DFT results

Task: estimate the r2SCAN result for Ca2Ge3MnRh4 in P-4m2, tetragonal.
Answer: DOS(EF) 0.38 per eV per atom

Task: estimate the r2SCAN result for Pd2SrZn2 in I4/mmm, tetragonal.
Answer: DOS(EF) 0.33 per eV per atom

Task: estimate the r2SCAN result for Ga2RhTa in P4/mmm, tetragonal.
Answer: DOS(EF) 0.32 per eV per atom

Q: What does r2SCAN give for Co4GaGe3La2 in P-4m2, tetragonal?
A: The DOS(EF) is 0.69 per eV per atom.

Task: estimate the r2SCAN result for K2Au3 in Immm.
Answer: DOS(EF) 0.20 per eV per atom

Q: What does r2SCAN give for Ge3Ir4MgSr2 in P-4m2, tetragonal?
A: The DOS(EF) is 0.35 per eV per atom.

Task: estimate the r2SCAN result for CoNi9Pt2 in P4/mmm, tetragonal.
Answer: DOS(EF) 1.18 per eV per atom

Task: estimate the r²SCAN+rVV10 result for InIr2Te3 in P-3m1, trigonal.
Answer: DOS(EF) 0.58 per eV per atom